Simulation summary

At the r2SCAN level, the (20-1) surface plane of RhBa<sub>24</sub>N<sub>7</sub>F<sub>24</sub> in Cm shows a specific surface energy of 0.27 J m⁻².
At the r2SCAN level, the (20-21) surface of Sc3MgCu8 in P3m1 shows a specific surface energy of 1.58 J m⁻².
At the r2SCAN level, the (11-20) surface plane of CoFe<sub>3</sub>Si<sub>4</sub> in R3 shows a specific surface energy of 2.18 J m⁻².
At the r2SCAN level, the (111) surface of gamma''-NbNi3 in I4/mmm (no spin) shows a specific surface energy of 2.67 J m⁻².
At the r2SCAN level, the (01-1) surface plane of Ta<sub>3</sub>IrIn<sub>3</sub>Bi<sub>8</sub>SbO<sub>28</sub> in P1 (remark: may be polar) shows a specific surface energy of 0.94 J m⁻².
At the PBEsol level, the (001) surface plane of Pd<sub>3</sub>RuMo<sub>4</sub> in P4mm shows a specific surface energy of 1.91 J m⁻².
According to r2SCAN, the (001) surface plane of Ti<sub>2</sub>YLa<sub>3</sub>O<sub>10</sub> in Pm has a specific surface energy of 0.45 J m⁻².
According to r2SCAN, the (0001) surface plane of VTi<sub>3</sub>O<sub>6</sub> in R3 has a specific surface energy of 1.42 J m⁻².